DFT results

InAl3N3P (space group Pm, no. 6) | HSE | calculated band gap 0.92 eV
WInO4 (space group P21/c), -1.2% uniaxial strain along [100] | HSE | calculated band gap 0.00 eV
Hf2ZrCN2 (space group P3m1, no. 156) | GGA-PBEsol | calculated band gap 0.00 eV
ZrRu3O8 (space group Immm, no. 71) | GGA-PBEsol | calculated band gap 0.00 eV
ScTi2Zn6 (space group P6/mmm, no. 191) | HSE | calculated band gap 0.00 eV
Ba2SrPbTeS3 (space group Pm, no. 6) | HSE | calculated band gap 2.85 eV
AgIn2AsS2 (space group I-4m2, no. 119), at 4 GPa | PBE0 | calculated band gap 1.58 eV
RbTlPdF3Br (space group Pm, no. 6), under biaxial strain of -2% in the (001) plane | HSE | calculated band gap 2.83 eV
Ag2CaSnS4 (space group I-42m, no. 121) | sX-LDA | calculated band gap 1.88 eV
PdPtSn2 (space group Pmn21, no. 31) | DFT-LDA | calculated band gap 0.00 eV
MgGeP2O8 (space group C2/m, no. 12), ε_[001] = +1%, uniaxial | B3PW91 | calculated band gap 5.76 eV
CaCu2SiS4 (space group I-42m, no. 121) | RS-DDH | calculated band gap 3.16 eV
TaMnCoAl (space group F-43m, no. 216) | mTASK | calculated band gap 0.55 eV
Fe2IrAl3 (space group P4/mmm, no. 123) | r²SCAN | calculated band gap 0.00 eV
Al2BAs3 (space group I-4m2, no. 119), under biaxial strain of +1.5% in the (001) plane | SCAN+rVV10 | calculated band gap 1.06 eV
AgCa2Br5 (space group C2/c) | HSE | calculated band gap 3.45 eV
Cu2CdTiS4 (space group I-42m, no. 121), ε_[100] = -0.5%, uniaxial | GGA-PBEsol | calculated band gap 0.67 eV
SrCaGe (space group F-43m) | GGA-PBEsol | calculated band gap 0.38 eV
CuAu-ordered In0.5Ga0.5P, ε = +1% along [001], all other strain components zero | r²SCAN | calculated band gap 1.29 eV; vs experiment: In0.5Ga0.5P (phase not stated): band gap = 1.83 eV (p-type layer in tandem cell)
BiHAt2 (space group P63/mmc, no. 194) | HSE06+D3(BJ) | calculated band gap 1.22 eV
ZnTaN2 (space group P4/mmm), on the lattice of MgTaN2 | rMS-RPBEl | calculated band gap 0.00 eV
CaAg2SiSe4 (space group I-42m, no. 121) | HSE | calculated band gap 0.62 eV
CaPtAs2O8 (space group C2/m, no. 12), under biaxial strain of +1% in the (001) plane | HSE | calculated band gap 3.25 eV
RhPtNiAl3 (space group P3m1, no. 156), under biaxial strain of -4.5% in the (0001) plane | HISS | calculated band gap 0.00 eV